Cl₂HfI₄Rb₂ in C2/m; optB86b-vdW (remark: doubtful: it includes the strain energy of another functional's geometry); E_f -1.77 eV per atom
AlCdGaS₂SeTe in P1, lattice parameters set to MgGaAlSeS₂Te values; DFT-r2SCAN; softest optical mode frequency at q = 0 (negative if unstable) 59.58 1/cm; mean clamped-ion dielectric constant 6.059; isotropically averaged refractive index n(λ → ∞) 2.461
MgLaPt in P4/nmm; BLYP; near-Fermi-level density of states (DOS, window half-width ≈ 0.2 eV) 0.698 states/eV per atom
B2NAs in P-4m2, at 5 GPa; TASK; theoretical band-gap energy 0.20 eV
Li₃NbS₃Te in R3m, +1% (0001) biaxial strain; LDA+SOC; theoretical band-gap energy 2.00 eV
ordered Cd₀.₂Hg₀.₄Zn₀.₄Te in R3m; mTASK; average electron effective mass 0.07 mₑ
InAl2Se3 in C2/m; rVV10; theoretical band-gap energy 1.09 eV
Au3Li in P4/mmm; HISS (remark: doubtful); average vF 12.27 10⁵ m/s
Zn6S5Te in Cm, +2% uniaxial strain along [010]; r2SCAN+D4; average volume per atom 20.9 Å³/atom
F₅Se₂Si in C2/m, [100], [010] shear strain component = +2.25%; v2-sregTM; near-Fermi-level density of states (DOS, window half-width ≈ 0.2 eV) 0.116 states/eV per atom
As₂Y₃ in R3̄m; r2SCAN+D3(BJ)+SOC; E_f -1.39 eV per atom
moganite (silicon dioxide), +3% (100) biaxial strain; DFT-PBEsol; softest optical mode frequency at q = 0 (negative if unstable) 42.49 1/cm; mean clamped-ion dielectric constant 2.375; isotropically averaged refractive index n(λ → ∞) 1.541; vs experiment: unstrained SiO2 (amorphous): refractive index = 1.46 (glass); unstrained SiO2 (α-quartz, P3121): electronic permittivity = 2.4
CdSiP₂ (cadmium silicon phosphide) in I4̄2d, -1% (001) biaxial strain; DFT-r2SCAN; strain energy Es 1.506 meV atom⁻¹; mean in-plane normal stress in the tension-positive convention -1.095 GPa
Mo₅TaTi₂ in I4/mmm; DFT-PBEsol; near-Fermi-level density of states (DOS, window half-width ≈ 0.2 eV) 0.902 states/eV per atom; G_Hill 71.63 GPa; isotropic Young's modulus in the Voigt–Reuss–Hill (VRH) scheme 193.9 GPa; elastic stiffness constant C11 324.9 GPa; elastic stiffness constant C12 192.1 GPa; elastic stiffness constant C13 154.5 GPa
ordered AgIn₀.₅Ga₀.₅Se₀.₅Te₁.₅ in P1, at 4 gigapascals; DFT-HSE06 (remark: without LO-TO splitting); highest-frequency Γ mode without LO–TO splitting 248 1/cm
Cd₆MgO₇ in Imm2; MACE-MPA-0 (machine-learned potential); bulk modulus K 92 GPa
K4SeS5 in Cm; DFT-r2SCAN; E_f -0.98 eV per atom
ClIRb in Cm; DFT-PBEsol; mean first-shell distance ⟨R⟩ for the Rb site 3.510 Å
C₆CaMg₃ in Pm; DFT-HSE06 (remark: doubtful: it includes the strain energy of another functional's geometry); ΔH_mix relative to Mg₂C₃ (Pnnm) and Ca₂C₃ (Pnnm) 25.67 meV atom⁻¹
MoSTe in Cm; DFT (LDA); theoretical band-gap energy 0.72 eV
AgAl₂Cu in Cmme, lattice parameters set to IrCuAl₂ values; DFT-PBEsol; electron-phonon mass enhancement parameter λ 0.450; electronic mean free path ℓ at 300 K 10.55 nm
Cs4AgI3 in Cmmm, at 8 GPa; DFT-r2SCAN; theoretical lowest direct bandgap 1.155 eV
In5PSb4 in R3m, -1.5% biaxial strain in the (0001) plane; DFT (LDA); near-Fermi-level density of states (DOS, window half-width ≈ 0.2 eV) 0.047 states/eV per atom
Ag2Ru5 in I4/mmm; DFT-PBEsol; near-Fermi-level density of states (DOS, window half-width ≈ 0.2 eV) 1.029 states/eV per atom; G_Hill 113.6 GPa; isotropic Young's modulus in the Voigt–Reuss–Hill (VRH) scheme 293.0 GPa; elastic stiffness constant C11 474.7 GPa; elastic stiffness constant C12 86.29 GPa; elastic stiffness constant C13 166.8 GPa